DFT results

Q: What does r2SCAN give for SrMgZn2Ga2 [P-3m1]?
A: The ρ(300 K) is 20 micro-ohm cm.

Q: What does r2SCAN give for Mo6RhAl [Pm-3]?
A: The ρ(300 K) is 86 micro-ohm cm.

Task: estimate the PBEsol result for TiRuRh2 [P4/mmm] (same cell size and shape as TiRuNi2).
Answer: ρ(300 K) 11 micro-ohm cm

Q: What does r2SCAN give for TiGaSi [Cmcm]?
A: The ρ(300 K) is 20 micro-ohm cm.